RPBE//rev-vdW-DF2 predicts that the reaction MoOBr4* → MoOBr3* + Br* on Si-terminated hexagonal MoSi2(10-11) (remark: this method puts whole depositions too far uphill; the surface itself rearranges) has a reaction energy with each species adsorbed separately of -0.88 eV. rev-vdW-DF2 gives BH$_{3}$* → BH$_{2}$* + H* on Mo(110) already carrying 5.3 × 10¹⁴ Cl adatoms/cm² (1.12 nm² of surface per periodic cell) (remark: not checked against measurements; the layer rearranges into a higher form than its reference, and a lower one may exist) a reaction energy with each species adsorbed separately of -0.30 eV. RPBE//r²SCAN+rVV10 predicts that the reaction Cl* + H* → HCl(g) (recombinative desorption) at neighbouring atoms of two dimers in one row (Ge-Cl and Ge-H) on otherwise clean Si(001)-2×1, with its top three layers of Ge (cell cross-section 2.36 nm² parallel to the surface) (remark: not checked against measurements; a state with two lone dangling bonds may have a lower, spin-polarized form) has an E$_{rxn}$ to fully separated products of 1.03 eV, an E$_{rxn}$, adsorbed final state, no desorption of 1.05 eV and a desorption energy of the gaseous product of -0.02 eV. optB88-vdW//rev-vdW-DF2 predicts that the elementary step CH$_{2}$C* → CH$_{2}$* + C* on Mo$_{3}$Si(110) with Si termination (remark: not checked against measurements) has a reaction energy with each species adsorbed separately of 1.16 eV. rev-vdW-DF2 gives the Langmuir–Hinshelwood reaction between MoNCl$_{4}$* and H* giving MoNCl$_{3}$* and HCl* on Mo/N-terminated beta-Mo$_{2}$N(001) (remark: this method puts whole depositions too far uphill) a reaction energy with each species adsorbed separately of 0.86 eV. optB88-vdW//rev-vdW-DF2 predicts that breakdown of CH$_{3}$CH already adsorbed on platinum (111) into CH$_{3}$* and CH* (remark: not checked against measurements) has a reaction energy with each species adsorbed separately of -0.35 eV. r²SCAN+rVV10//rev-vdW-DF2 predicts that the reaction Al(C2H5)2(EtCp)* → Al(C2H5)2* + (EtCp)* on Al/Ir-terminated IrAl(110) (remark: this method puts whole depositions too far uphill) has a reaction energy with each species adsorbed separately of 0.24 eV. r²SCAN+rVV10 gives the reaction CH3* + H* → CH4(g) (recombinative desorption) at two neighbouring top atoms (N-CH3 and N-H) on GaN(000$\bar{1}$) with H background coverage around the reaction site (H on 3 of every 4 surface atoms, 1.05 nm² slab cell) (remark: not checked against measurements) an E$_{rxn}$ to fully separated products of 3.69 eV. optB88-vdW//rev-vdW-DF2 predicts that the reaction AlF2* → AlF* + F* on Ru(0001) (remark: this method puts whole depositions too far uphill) has a reaction energy with each species adsorbed separately of 0.81 eV. r²SCAN+rVV10 gives the etch step *Hf + *OH + HCl(g) → *Hf-Cl + H2O(g) (HCl turning OH into H2O) on hydroxylated monoclinic HfO$_{2}$($\bar{1}$11) slab with surface densities of 2.3 terminal OH, 2.3 bridging OH and 2.3 H$_{2}$O per nm² (simulation cell with a 1.31 nm² cross-section parallel to the surface) (remark: not checked against measurements) a ΔE$_{r}$ from isolated reactants to desorbed products of -0.42 eV, a reaction energy to the adsorbed products, referenced to the separated reactants, excluding desorption of -1.59 eV and a product desorption energy of 1.17 eV. RPBE//rev-vdW-DF2 predicts that the Cl-transfer step from adsorbed IrCl3 to the Ir(111) surface, IrCl3* → IrCl2* + Cl* (remark: this method puts whole depositions too far uphill; a bond is so stretched that an adsorbate may be little more than its pieces) has a reaction energy with each species adsorbed separately of -0.23 eV. optB88-vdW//rev-vdW-DF2 gives CH$_{3}$C(C)NC* dissociation to CH$_{2}$C(C)NC* + H* on the CoSi(100) surface exposing both Co and Si (remark: not checked against measurements) a reaction energy with each species adsorbed separately of 0.32 eV. RPBE//rev-vdW-DF2 gives the adsorbate reaction SiCH3* + H* ⟶ CH4* + Si* on the (0001) surface of cobalt (remark: not checked against measurements) a reaction energy with each species adsorbed separately of 0.66 eV. optB88-vdW//rev-vdW-DF2 predicts that the dissociation of adsorbed CCOH into adsorbed CCO and H on Cu(111) (remark: not checked against measurements) has a reaction energy with each species adsorbed separately of -1.05 eV. rev-vdW-DF2 gives the elementary step cyclo[CH$_{2}$CH$_{2}$CHCHCH]* → CpH* + H* over Ni(111) (remark: not checked against measurements) a reaction energy with each species adsorbed separately of -0.30 eV. rev-vdW-DF2//r²SCAN+rVV10 predicts that the reaction MoO2Cl2 → MoO2Cl* + Cl* at a full inhibitor layer of pyridine (bound by pyridine → C5H4N* + ½ H2; 4.5 per nm²), less one molecule per cell, on bare TiN(100) (1.78 nm² cell) (remark: not checked against measurements) has an energy change of reaction from isolated reactants to adsorbed products of -1.52 eV. RPBE//r²SCAN+rVV10 gives the reaction Te (adatom) + Si (top layer) → Te (top layer) + Si (adatom) (an adatom's exchange into the top layer) on 2×1-reconstructed clean Si(001) (cell cross-section 2.36 nm² parallel to the surface) (remark: not checked against measurements) a reaction energy of 0.77 eV. rev-vdW-DF2 gives *SiICH$_{3}$ → *CH$_{3}$ + *SiI on the Si-terminated (10$\bar{1}$2) facet of NbSi$_{2}$ (remark: not checked against measurements; a pose with a barely broken bond is lower) a reaction energy with each species adsorbed separately of -0.51 eV. optB88-vdW//r²SCAN+rVV10 predicts that the reaction O-H* + Ti(NMe2)4 → O-Ti(NMe2)3* + HNMe2 (Ti(NMe2)4 = tetrakis(dimethylamido)titanium) at a full inhibitor layer of acetic acid (bound by AcOH + OH* → C2H3O2* + H2O; 3.4 per nm²), less one molecule per cell, on a-SiO$_{2}$ with a surface OH coverage of 4.1 per nm² (cell footprint 1.45 nm²) (remark: not checked against measurements; one patch of a glass that a learned potential made; the slab has a lower form) has an energy change of reaction from isolated reactants to adsorbed products of -1.96 eV. r²SCAN+rVV10 predicts that the reaction SiH3* + H* → SiH2* + H2(g) (elimination from an adsorbed fragment; the group's H leaves with the other site's H) at two neighbouring atoms of a step's edge (Si-SiH3 and Si-H) on H-covered 4H-SiC(000$\bar{1}$) with bilayer steps, apart from the reacting sites (cell cross-section 2.62 nm² parallel to the surface) (remark: not checked against measurements) has an E$_{rxn}$ to fully separated products of 1.49 eV, an E$_{rxn}$, adsorbed final state, no desorption of 1.44 eV and a desorption energy of the gaseous product of 0.05 eV. RPBE//rev-vdW-DF2 predicts that *CH$_{3}$CCH → *CH$_{3}$CC + *H on TaSi$_{2}$(10$\bar{1}$2) (Si-terminated) (remark: not checked against measurements) has a reaction energy with each species adsorbed separately of 0.08 eV. optB88-vdW//rev-vdW-DF2 gives the decomposition of N(CH$_{3}$)$_{2}$* to CH$_{3}$NCH$_{2}$* + H* over silicon-terminated C54 TiSi$_{2}$(111) with additional preadsorbed silicon (8.8 atoms/nm²) (1.36 nm² of surface per periodic cell) (remark: not checked against measurements) a reaction energy with each species adsorbed separately of 0.43 eV. optB88-vdW//rev-vdW-DF2 gives *Al(CH$_{3}$)$_{2}$Cl$_{2}$ → *Al(CH$_{3}$)$_{2}$Cl + *Cl on RuAl(100) (Al-terminated) (remark: this method puts whole depositions too far uphill) a reaction energy with each species adsorbed separately of -0.19 eV. rev-vdW-DF2 predicts that the reaction RhCl(PF3)2* + Al* → Rh(PF3)2* + AlCl* on Rh(111) (remark: this method puts whole depositions too far uphill) has a reaction energy with each species adsorbed separately of -0.57 eV. RPBE//r²SCAN+rVV10 gives the etch step (*N)2(*NH)Si(NH2) + HF(g) → (*N)2SiF(NH2)···*NH2 (HF adding across the Si-N back bond (to *NH), with a neighbouring group of the surface as the proton's relay) on a-Si$_{3}$N$_{4}$ (NH$_{2}$ areal density = 4.3 nm⁻², NH areal density = 4.3 nm⁻²) (at the Si that starts bonded to N at 1.71, N at 1.71, N at 1.81 and N at 1.85 Å, 1.16 nm² cell) (remark: not checked against measurements; its edge-sharing tetrahedra may be unusually reactive; one patch of a glass that a learned potential made; one site of one small amorphous model; other bonds change too; the surface is metastable, as it has a lower form) an energy change on forming the product from the separated reactants of -2.65 eV. rev-vdW-DF2 predicts that dissociation of surface-bound cyclo[CH$_{2}$CH$_{2}$CH$_{2}$CH$_{2}$CH$_{2}$CH$_{2}$] into cyclo[CH$_{2}$CH$_{2}$CH$_{2}$CH$_{2}$CH$_{2}$CH]* and H* on Mo$_{5}$Si$_{3}$(110) terminated by Si (remark: not checked against measurements) has a reaction energy with each species adsorbed separately of -0.17 eV. r²SCAN+rVV10//rev-vdW-DF2 predicts that the reaction SiH2Cl* → SiH2* + Cl* on Si-terminated PtSi(011) (axes b < a < c) (remark: not checked against measurements) has a reaction energy with each species adsorbed separately of -0.46 eV. rev-vdW-DF2 gives CH$_{3}$C(CH$_{2}$)NH$_{2}$* dissociation to CH$_{3}$C(CH)NH$_{2}$* + H* on the NiAl(110) surface exposing both Al and Ni (remark: not checked against measurements) a reaction energy with each species adsorbed separately of 0.05 eV. rev-vdW-DF2 gives the dissociation of adsorbed HI into adsorbed H and I on Si-terminated NiSi$_{2}$(111) (remark: not checked against measurements) a reaction energy with each species adsorbed separately of -1.39 eV. rev-vdW-DF2//r²SCAN+rVV10 predicts that the etch step (*Ge)SiCl3 → *GeCl + SiCl2(g) (SiCl2 leaving; once the site has reacted with 2 Cl2; Ge in place of two of the site's Si neighbours) on Si(100)(2×1)-Cl, one Cl atop each dimer atom (simulation cell with a 1.18 nm² cross-section parallel to the surface) (remark: not checked against measurements; includes the strain of a crowded layer) has an energy of reaction to the adsorbed products, desorption energy not included of 0.76 eV. optB88-vdW//r²SCAN+rVV10 gives the reaction Ge-H* + Ge2H6 → Ge-GeH3* + GeH4 on dimerized Ge(100)-(2×1) surface saturated with one H atom per dimer atom (cell footprint 1.28 nm²) (remark: not checked against measurements) an energy change of reaction from isolated reactants to adsorbed products of -0.55 eV, an overall energy change of reaction from isolated reactants to isolated products of -0.34 eV and a desorption energy of the gaseous by-product of 0.20 eV. optB88-vdW//rev-vdW-DF2 gives the reaction AlCpCl2* → AlCpCl* + Cl* on Al/Rh-terminated RhAl(110) (remark: this method puts whole depositions too far uphill) a reaction energy with each species adsorbed separately of -0.01 eV.